Calculated properties

Ni substituting for Rh in ScRhGa5 in P4/mmm (1 in 4) was studied in r2SCAN+rVV10, where its DOS near E_F (about ±0.4 eV) equals 0.278 states/eV per atom.
Co2Fe7Ni4Pt in #10 was studied in PBEsol (remark: doubtful: it relaxed to a cell whose proportions differ from the given one's by over 8%), where its DOS near E_F (about ±0.4 eV) equals 1.067 states/eV per atom, its spin polarization around the Fermi energy equals -21.71 % and its highest spin moment of any atom equals 2.643 μB.
Within OFR2, Pb substituting for Sn (site 1 of 3) in Ba2Ir3AgSn4 in C222 (1 in 12) is found to have a DOS near E_F (about ±0.4 eV) of 0.682 states/eV per atom.
Within LDA, OPb2Ti6 in #164 is found to have a DOS near E_F (about ±0.4 eV) of 1.098 states/eV per atom.
A beryllium substitutional on palladium in pyrite-type palladium diselenide (substitution level 1/16) was studied in r2SCAN, where its DOS near E_F (about ±0.4 eV) equals 0.542 states/eV per atom.
Within PBEsol, a neutral molybdenum vacancy (site 5 of 7) in Mo13W2 in #2 (periodic cell with 30 atoms) is found to have a DOS near E_F (about ±0.4 eV) of 0.648 states/eV per atom.
A nickel substitutional on cobalt in CoIn5Sc in #123 (substitution level 1/4) was studied in PBEsol, where its DOS near E_F (about ±0.4 eV) equals 0.426 states/eV per atom.
A neutral niobium vacancy (site 2 of 3) in Nb10Si7 in #162 (periodic cell with 34 atoms) was studied in HSE06 (remark: doubtful: the average over energy may be far from the value at the Fermi level itself, and can even change the other way), where its DOS near E_F (about ±0.4 eV) equals 0.380 states/eV per atom.
Within optB86b-vdW, a cadmium substitutional on magnesium in HfMgNiZn in #216 (substitution level 1/8) is found to have a DOS near E_F (about ±0.4 eV) of 0.529 states/eV per atom.
A scandium substitutional on aluminum in AlPt3 in #127 (substitution level 1/8) was studied in r2SCAN, where its DOS near E_F (about ±0.4 eV) equals 0.559 states/eV per atom.
A neutral titanium vacancy in titanium monosilicide (TiSi) in #65 (periodic cell with 32 atoms) was studied in HSE06, where its DOS near E_F (about ±0.4 eV) equals 0.429 states/eV per atom.
Ir3Sc5 in #193 was studied in TM, where its DOS near E_F (about ±0.4 eV) equals 0.793 states/eV per atom.
A neutral niobium-on-titanium antisite (site 1 of 2) in NbRu6Ta2Ti3 in #139 (periodic cell with 24 atoms) was studied in HSE06, where its DOS near E_F (about ±0.4 eV) equals 0.799 states/eV per atom.
In substituting for Sc in Sc2BiSe in R-3m (1 in 14) was studied in vdW-DF2, where its DOS near E_F (about ±0.4 eV) equals 0.527 states/eV per atom.
AsLa2Sb in #123 was studied in MS-B86bl, where its DOS near E_F (about ±0.4 eV) equals 0.161 states/eV per atom.
A neutral Mg-on-Zn antisite in Mg4LaZn in Pmma (24-atom cell) was studied in r2SCAN, where its DOS near E_F (about ±0.4 eV) equals 0.517 states/eV per atom.